Simulation summary

Q: What does MACE-MPA-0+D3(BJ) (machine-learned potential) give for LiIrS2 (space group P-3m1, No. 164)?
A: The lowest optical-branch frequency at the BZ center (negative for an imaginary mode) is 207.9 cm^-1.

Q: What does PET-OMAD-S+D3(BJ) (machine-learned potential) give for CaP4 (space group P2_1/c, No. 14)?
A: The lowest optical-branch frequency at the BZ center (negative for an imaginary mode) is 69.45 cm^-1.

Q: What does MACE-MPA-0 (machine-learned potential) give for RbCN (space group Pmmn, No. 59)?
A: The lowest optical-branch frequency at the BZ center (negative for an imaginary mode) is 40.50 cm^-1.

Q: What does SevenNet-0+D3(BJ) (machine-learned potential) give for HfSn4Se10 (space group P-3m1, No. 164) (remark: doubtful: it relaxed to a cell whose proportions differ from the given one's by over 8%)?
A: The lowest optical-branch frequency at the BZ center (negative for an imaginary mode) is 11.93 cm^-1.

Task: estimate the optPBE-vdW result for InBPSb (space group P2221) (remark: doubtful: it relaxed to a cell whose proportions differ from the given one's by over 8%).
Answer: lowest optical-branch frequency at the BZ center (negative for an imaginary mode) -119.7 cm^-1

Q: What does SevenNet-l3i5 (machine-learned potential) give for Mg2Co2Pb (space group P4/mbm, No. 127) (remark: doubtful: it relaxed to a cell whose proportions differ from the given one's by over 8%)?
A: The lowest optical-branch frequency at the BZ center (negative for an imaginary mode) is 27.09 cm^-1.

Q: What does PET-MAD-S 1.6 (machine-learned potential) give for Cd4Hg3S6Se (space group R3m, No. 160)?
A: The lowest optical-branch frequency at the BZ center (negative for an imaginary mode) is 14.91 cm^-1.

Q: What does PET-OMat-S (machine-learned potential) give for HfTi3CrC5 (space group R3m, No. 160)?
A: The lowest optical-branch frequency at the BZ center (negative for an imaginary mode) is 88.07 cm^-1.

Q: What does SOGGA give for Cd4Zn2S3Te3 (space group P3m1, No. 156)?
A: The lowest optical-branch frequency at the BZ center (negative for an imaginary mode) is 19.35 cm^-1.

Task: estimate the N12 result for BeZn3S3Se (space group Cm, No. 8).
Answer: lowest optical-branch frequency at the BZ center (negative for an imaginary mode) 71.82 cm^-1

Q: What does SevenNet-0 (machine-learned potential) give for Sc2W2BC2 (space group P1, No. 1)?
A: The lowest optical-branch frequency at the BZ center (negative for an imaginary mode) is 75.11 cm^-1.

Q: What does SevenNet-l3i5 (machine-learned potential) give for BaNiGe2 (space group Cmcm)?
A: The lowest optical-branch frequency at the BZ center (negative for an imaginary mode) is 44.76 cm^-1.

Q: What does MACE-MPA-0 (machine-learned potential) give for NbRh2Al6 (space group Fmmm, No. 69)?
A: The lowest optical-branch frequency at the BZ center (negative for an imaginary mode) is 73.05 cm^-1.

Q: What does optB88-vdW give for AuInSTe (space group R3m)?
A: The lowest optical-branch frequency at the BZ center (negative for an imaginary mode) is 14.72 cm^-1.

Q: What does Stillinger-Weber (force field) give for Cd5ZnS5Te (space group P3m1, No. 156)?
A: The lowest optical-branch frequency at the BZ center (negative for an imaginary mode) is 38.30 cm^-1.

Q: What does PBEsol give for Ti4Mn (space group I4/m)?
A: The lowest optical-branch frequency at the BZ center (negative for an imaginary mode) is 75.97 cm^-1.

Task: estimate the BEEF-vdW result for Na2CdSTe (space group P3m1).
Answer: lowest optical-branch frequency at the BZ center (negative for an imaginary mode) 65.30 cm^-1

Q: What does PET-OMat-S (machine-learned potential) give for Mg2Ge2S3Se (space group R-3m, No. 166)?
A: The lowest optical-branch frequency at the BZ center (negative for an imaginary mode) is -33.69 cm^-1.

Q: What does MACE-MPA-0 (machine-learned potential) give for HfAu5Zn4 (space group P4/mmm, No. 123)?
A: The lowest optical-branch frequency at the BZ center (negative for an imaginary mode) is 32.87 cm^-1.

Task: estimate the PET-OMat-S (machine-learned potential) result for Nb6Pt7 (space group R-3m, No. 166).
Answer: lowest optical-branch frequency at the BZ center (negative for an imaginary mode) 31.44 cm^-1

Task: estimate the PET-OMat-S (machine-learned potential) result for C4H12Cl2CoN20 (space group P4nc, No. 104) (at 16 GPa).
Answer: lowest optical-branch frequency at the BZ center (negative for an imaginary mode) 84.26 cm^-1

Task: estimate the PET-OMat-S (machine-learned potential) result for AgSb2PSe2 (space group I-4m2) (remark: doubtful: it relaxed to a cell whose proportions differ from the given one's by over 8%).
Answer: lowest optical-branch frequency at the BZ center (negative for an imaginary mode) 37.32 cm^-1

Q: What does PET-OMAD-S (machine-learned potential) give for Au3Pd7 (space group C2/m, No. 12)?
A: The lowest optical-branch frequency at the BZ center (negative for an imaginary mode) is 64.85 cm^-1.

Q: What does PET-MAD-S 1.6 (machine-learned potential) give for Ba2Cu2PAs (space group P-6m2, No. 187)?
A: The lowest optical-branch frequency at the BZ center (negative for an imaginary mode) is 72.27 cm^-1.